- Ni₅Rh₂Cr (Pbam), V_Ni× center (site 3 of 3), supercell of 32 atoms: rVV10 (remark: doubtful: the cells may be in different spin or electronic states, so their differences needn't come from the stated change) net magnetic moment of the simulation cell (spin only) 1.07 Bohr magnetons
- ZrHf₇C₄S₂O₂ (Pm): vdW-DF2 (remark: doubtful: it includes the strain energy of another functional's geometry) formation energy per atom -1.6 eV atom⁻¹
- Al₄RhEuGe₂ (P4/mmm): r²SCAN net magnetic moment μ 0.9 μB per atom
- CoSeBr (P-1): r2SCANh calculated largest energy gap near the Fermi level 1.740 eV, calculated E_LUMO − E_HOMO 1.740 eV
- SnPdAuAg (F4̄3m): PBEsol formation energy per atom -0.2 eV atom⁻¹
- Ni₂MnSc₃ (P4/mmm): MACE-MPA-0 (machine-learned potential) average volume per atom 16 A^3/atom
- Cu₂ThBa₂Se₅ (C2/m), (010) facet, film thickness 6.3 Å: r2SCAN+D3(BJ)-ATM valence band maximum below the vacuum level 3.7 eV
- SnSi3O8 (P-4m2): MACE-MPA-0 (machine-learned potential) (remark: doubtful: the cell and its end members may not have kept one structure) SiO₂–SnO₂ mixing energy (Fd3̄m endmembers as reference) 41.31 meV per atom
- ZrHfO (P3m1), (112̄0) facet, film thickness 6.5 Å: r²SCAN work function φ 2.9 eV
- ordered Cs₀.₈K₀.₂H (R3̄m): HSE06 calculated minimum direct band gap 3.358 eV
- Cd₂Cu₉Ca (P4/mbm), (100) facet, film thickness 12.4 Å: HISS (remark: doubtful: it includes the strain energy of another functional's geometry) specific surface energy 1.3 J/m2
- ZnCd₆Se₃Te₄ (Cm), Sb_Te center (site 3 of 4), 8.33% Sb-doped: r²SCAN cell parameter a 14.87 Å, unit cell dimension b 4.400 Å, unit-cell parameter c 13.48 Å, average bond length at the dopant site (4 nearest neighbors) 2.723 Å, ΔV/V (per-atom volumes) -0.194 %
- Ga₂InP₂Sb (Imm2), (100) facet, film thickness 8.1 Å: HSE06 calculated minimum direct band gap 1.474 eV
- Bi₂CdMgCs₂ (P4̄m2), V_Cs× center, 24-atom host supercell, chemical potentials taken from the elemental phases: PBEsol formation enthalpy 1.6 eV
- Al₂CuLiSe₄ (I4̄), Zn_Li center, 1 out of 8: optB88-vdW calculated largest energy gap near the Fermi level 1.836 eV, calculated E_LUMO − E_HOMO 0.000 eV
- GaRhRuTa (I4̄m2): PBEsol near-Fermi-level density of states (DOS, window half-width ≈ 0.2 eV) 0.282 states/eV per atom, mean Fermi speed 6.347 10⁵ m/s, G_VRH 100.9 GPa, modulus of elasticity (Hill average) 267.2 GPa, C11 341.1 GPa, C12 205.8 GPa